Simulation summary

According to optB88-vdW//rev-vdW-DF2, the elementary step CH3CHC(C)O* + * → CH2CHC(C)O* + H* on Mo(321) (remark: the same calculation in rev-vdW-DF2 missed its lab check) has an ETS − EIS, with the adsorbed reactant as initial state of 0.45 eV.